Within r2SCAN+rVV10, NbTe2 in No. 194 (remark: the magnetic order is undecided) is found to have a net moment of 0.30 μB per atom. Nb7V8SiO32 in P1 was studied in r2SCAN+U (remark: the magnetic order is undecided), where its net moment equals 0.15 μB per atom. DyPdIn in No. 189 was studied in DFT (r2SCAN) (remark: 4f moments left out), where its net moment equals 0.00 μB per atom. Ti4IrSe8 in P-3m1 was studied in DFT (r2SCAN), where its net moment equals 0.04 μB per atom. Within DFT (r2SCAN), ScMn6Sn7 in No. 160 is found to have a net moment of 0.00 μB per atom. Within hybrid DFT (HSE06), AgMn12Se12At in R3 is found to have a net moment of 0.00 μB per atom. Within r2SCANh, La8AuGaAl6O24 in No. 2 is found to have a net moment of 0.00 μB per atom. Within DFT (r2SCAN), Pt2GeAsS2 in No. 4 is found to have a net moment of 0.00 μB per atom. KSrSiTe3 in No. 14 was studied in DFT (r2SCAN), where its net moment equals 0.00 μB per atom. Within DFT (PBEsol), MgMo3N4 in No. 186 is found to have a net moment of 0.00 μB per atom. K3CaY3Sc6Ni6Bi8Se3 in No. 156 was studied in r2SCAN+rVV10, where its net moment equals 0.00 μB per atom. Within DFT (r2SCAN), Mg16Sb8N23F in P1 is found to have a net moment of 0.00 μB per atom. ZrTe2 in No. 186 was studied in r2SCAN+D4, where its net moment equals 0.00 μB per atom. Within r2SCAN+rVV10, Sr2La2Bi3 in No. 199 is found to have a net moment of 0.14 μB per atom. Y3Sc2Al3O12 garnet was studied in DFT (r2SCAN), where its net moment equals 0.00 μB per atom. La2Co in No. 140 was studied in DFT (r2SCAN), where its net moment equals 0.00 μB per atom.